First-principles data

crystal; space group; method; cohesive energy by diffusion Monte Carlo [eV per atom]
BaMgF₄ (barium magnesium tetrafluoride); Cmc2₁; diffusion Monte Carlo on cohesion (with LDA's fixed nodes); 5.17